DFT results

When Ga3AlSb4 in Pmm2, orthorhombic is calculated with PBEsol, the mean atomic volume is 28.7 Å^3/atom.